First-principles data

Compound, Space group, Method, Result
Heusler Pd₂HfAl, -, DFT (r2SCAN), net magnetic moment 0.00 μB/atom
Y3InC, Pm-3m, r2SCAN+rVV10, mean absorption of a small sphere in water from 400 to 700 nm 11.4 μm² per μm³
PbBiO2Br, I4mm, DFT (r2SCAN), formation energy -1.33 eV/atom
hexagonal Rb₃Bi, -, r2SCAN+rVV10, mean electron effective mass 0.11 m_e